Formula & Theory & Remark & First-neighbor distance to Zn at the foot of the step [angstrom] & Bader charge at the step's foot [e] & Magnitude of the Hirshfeld spin moment at the step's foot [Bohr magnetons] \\
\hline
a single Al adatom at an A step (with a square microfacet) of Zn(0001) & r2SCAN+rVV10 & the adatom is metastable, as it's lower once it enters or rearranges the surface & 2.55 & 0.72 & 0.00 \\